Simulation summary

Task: estimate the DFT-PBEsol result for tetragonal MgAl2Se4 in P-42m.
Answer: formation energy -0.93 eV/atom

Q: What does MS1 give for TiWN2 in I41/amd?
A: The formation energy is -0.69 eV/atom.

Task: estimate the DFT-PBEsol result for rhombohedral In5Al3P4Sb4 in R3m.
Answer: formation energy -0.15 eV/atom

Q: What does DFT (LDA) give for cubic Ti3In in Pm-3m (remark: doubtful: it includes the strain energy of another functional's geometry)?
A: The formation energy is -0.17 eV/atom.

Q: What does DFT-PBEsol give for trigonal Cd3Be3Se4Te2 in P3m1?
A: The formation energy is -0.45 eV/atom.

Task: estimate the DFT-PBEsol result for trigonal Ga2AlN2Sb in P3m1.
Answer: formation energy -0.49 eV/atom

Task: estimate the DFT (r2SCAN) result for monoclinic Ga8P5Sb3 in Pm.
Answer: formation energy -0.34 eV/atom

Q: What does DFT (r2SCAN) give for rhombohedral Y2Au3Si in R-3m?
A: The formation energy is -0.62 eV/atom.

Task: estimate the MACE-MPA-0 (machine-learned potential) result for orthorhombic HfSnO4 in Cmmm.
Answer: formation energy -2.75 eV/atom

Task: estimate the DFT (r2SCAN) result for rock salt MgSe in Fm-3m.
Answer: formation energy -1.46 eV/atom
Measurements on it find a formation enthalpy of -272 kJ/mol, or -1.41 eV/atom (NaCl type (B1), 298 K).

Task: estimate the r²SCAN+rVV10 result for orthorhombic Mg5SSe4 in Immm (remark: doubtful: it includes the strain energy of another functional's geometry).
Answer: formation energy -1.52 eV/atom

Q: What does DFT-PBEsol give for tetragonal Hg3Zn2Te5 in I-4m2?
A: The formation energy is -0.23 eV/atom.

Q: What does DFT (r2SCAN) give for ScGa4AlAs6 in P3m1?
A: The formation energy is -0.57 eV/atom.

Task: estimate the hybrid DFT (HSE06) result for CoPtSi4 in R-3m.
Answer: formation energy -0.44 eV/atom

Q: What does WC give for orthorhombic V3CrW2 in Amm2 (remark: doubtful: it includes the strain energy of another functional's geometry)?
A: The formation energy is -0.06 eV/atom.

Task: estimate the DFT (LDA) result for Ta2Nb2VN5 in P-6m2 (remark: doubtful: it includes the strain energy of another functional's geometry).
Answer: formation energy -1.53 eV/atom

Task: estimate the AM05 result for trigonal BaYZn2Ge2 in P-3m1.
Answer: formation energy -0.58 eV/atom

Q: What does hybrid DFT (HSE06) give for tetragonal WMo2Re in P4/mmm (remark: doubtful: it includes the strain energy of another functional's geometry)?
A: The formation energy is 0.03 eV/atom.

Task: estimate the WC result for orthorhombic CdHg3S2Te2 in Amm2 (remark: doubtful: it includes the strain energy of another functional's geometry).
Answer: formation energy -0.20 eV/atom

Q: What does LAK give for tetragonal AgAuCuPSe4 in I-4 (remark: doubtful: it includes the strain energy of another functional's geometry)?
A: The formation energy is -0.13 eV/atom.

Task: estimate the DFT (LDA) result for cubic In4P3Te in Pm-3m.
Answer: formation energy -0.02 eV/atom

Task: estimate the DFT (r2SCAN) result for tetragonal CaTiPt2Ge in I-4m2.
Answer: formation energy -0.91 eV/atom

Q: What does MACE-MPA-0 (machine-learned potential) give for IrPtCuAl in F-43m?
A: The formation energy is -0.53 eV/atom.

Q: What does BLYP+D3(BJ) give for tetragonal Sr2GeSiN4 in I-4 (remark: doubtful: it includes the strain energy of another functional's geometry)?
A: The formation energy is -1.27 eV/atom.

Task: estimate the DFT (r2SCAN) result for monoclinic Sn2Pt2S6TeSe in Cm (remark: doubtful: it includes the strain energy of another functional's geometry).
Answer: formation energy -0.47 eV/atom

Task: estimate the DFT (r2SCAN) result for trigonal CdZn5S3Te3 in P3m1.
Answer: formation energy -0.65 eV/atom

Q: What does optB88-vdW give for monoclinic Cs2Na2Cd2Te3Se in C2?
A: The formation energy is -0.95 eV/atom.

Task: estimate the PET-OMAD-S (machine-learned potential) result for MgAgAl in Cmcm.
Answer: formation energy -0.13 eV/atom

Task: estimate the MACE-MPA-0 (machine-learned potential) result for monoclinic RbNaCdO2 in C2/m.
Answer: formation energy -1.25 eV/atom

Q: What does DFT-PBEsol give for tetragonal CaBeSe2 in I-42d?
A: The formation energy is -1.25 eV/atom.

Task: estimate the DFT (LDA) result for CsCd2BO3Cl2 in R32.
Answer: formation energy -1.80 eV/atom

Task: estimate the hybrid DFT (HSE06) result for monoclinic BaCuAuF6 in C2.
Answer: formation energy -2.22 eV/atom